First-principles data

CuSrSeF (space group P4/nmm), under uniaxial strain of +2% in the [110] direction by HSE06 (remark: without LO-TO splitting) => highest zone-center phonon 300 cm-1
HfGd3O (space group P-4m2) by HSE06 => calculated band gap 0.0 eV
dicobalt silicide (space group P-62m) by r2SCAN => lattice constant a 5.773 Å, lattice constant c 3.447 Å, density 7.307 g/cm³, mean distance to the nearest neighbour 2.259 Å [expt.: Co2Si (Pnma): density = 7.46 g/cm³ (X-ray)]
InAgSr (space group Imm2) by PBEsol => longitudinal speed of sound in a polycrystal 3.383 km/s, transverse speed of sound in a polycrystal 1.783 km/s, elastic Debye temperature 199.1 K
ZrTaSi (space group Fmmm) by HSE06 (remark: doubtful: it includes the strain energy of another functional's geometry) => formation energy -0.8 eV/atom
Be3Hg2S5 (space group R3m) by r²SCAN+D4 => volume 18 Å³/atom
GaIn2Sc2N5 (space group C2/m) by PET-OMat-S (machine-learned potential) => lowest optical phonon at the zone centre (negative if imaginary) 93.32 cm⁻¹
In6N2P3As (space group P3m1) by MACE-MPA-0 (machine-learned potential) => lowest optical phonon at the zone centre (negative if imaginary) 27.60 cm⁻¹
SnAgLaSr (space group F-43m) by MACE-MPA-0 (machine-learned potential) => formation energy -0.5 eV/atom
CaSc2ZrO6 (space group R3) by r²SCAN+D3(BJ) => static dielectric constant 17
FeNbP (space group F-43m) by r2SCAN (remark: without LO-TO splitting) => highest zone-center phonon 319 cm-1
GaIn2Sc3N6 (space group P3m1), shear strain of +2.25% between the [1-100] and [0001] directions by r²SCAN+D3(BJ) => mean electronic relative permittivity 6.262, long-wavelength refractive index (mean over directions) 2.502